Simulation summary

## V3CrS8 in P-6m2, No. 187
r2SCAN+rVV10 results
chromium 3d occupation number per atom: 5.1
EF-referenced center of mass of the occupied Cr 3d partial DOS: -2.78 eV
vanadium 3d occupation number per atom: 3.8
EF-referenced center of mass of the occupied V 3d partial DOS: -2.82 eV
sulfur 3p occupation number per atom: 4.4
EF-referenced center of mass of the occupied S 3p partial DOS: -3.53 eV